First-principles data

one-shot HSE06 on r2SCAN+rVV10 orbitals and geometries gives an isolated slab with 5 metal-atom layers built from bulk P42/nmc HfO₂ in the (101) orientation (indices based on a 3.6 × 3.6 × 5.2 Å unit cell, F substituted for 1 O per 45 Å² on each face, 2 F per O removed) (remark: not checked against measurements; it may have no barrier to the lower form; only metastable; the k-mesh can miss a band edge) an energy from the valence band maximum to the vacuum level (average of both surfaces) of 8.99 eV, an electron affinity averaged over both surfaces of 2.73 eV and a theoretical E_gap (counting any surface states) of 6.26 eV.
r2SCAN+rVV10 gives layered hexagonal (held flat) GaN with Sc on 29.2% of the cation sites (stress-free, one quasi-random Ga34Sc14N48 cell) a cell volume normalised by the number of cation sites of 23.23 Å^3 and a c/a ratio of 1.326.
DD-RSH-CAM gives chromium at the barium position (CrBa) in tetragonal BaTiO₃ (P4mm, No. 99) (remark: the perfect host is probably unstable at 0 K; this method missed its lab check on levels) a full width at half maximum of the emission band at 300 K for hole capture at charge 0 of 0.74 eV.
r2SCAN + T-matrix and Boltzmann transport gives an interstitial hydrogen atom (Hᵢ) in α-Ga₂O₃ (charge state +1, free-carrier scattering neglected, defect concentration 1 × 10²⁰ cm⁻³, directionally averaged) (remark: this method missed its lab check on dopants that give free carriers; the defect's scattering is probably a little low) a lattice thermal conductivity at 300 K with defect scattering from force-constant changes only (defect mass neglected) of 15.4 W/m·K.